Calculated properties

compound, case, theory, remark, formation energy with Fermi level at valence band top (charge +5) [eV]
4H-SiC, "potassium at the carbon position (K_C), 2b site, 4-fold coordinated by Si, average neighbour distance 1.88 Å, at the chemical potentials giving the lowest formation energy, μ_K = -0.28 eV and μ_C = -0.59 eV referenced to the elements", r²SCAN with HSE06 band edges, a lower state may be missing; an unsure finite-size correction; not converged with the cell's size; not checked against measurements, 5.65